| compound | space group | functional | ΔHf [eV/atom] |
|---|---|---|---|
| Y₄CuI₅ (yttrium copper iodide) | C2/m, no. 12 | HSE06 | -1.13 |
| KLuZnTe₃ (potassium lutetium zinc telluride) | Cmcm, no. 63 | r2SCAN+rVV10 | -1.22 |
| ScAl₃N₄ (scandium aluminum nitride) | I4̄2m, no. 121 | HSE06 | -1.48 |
| pyrochlore lanthanum hafnate | - | HSE06 | -3.69 |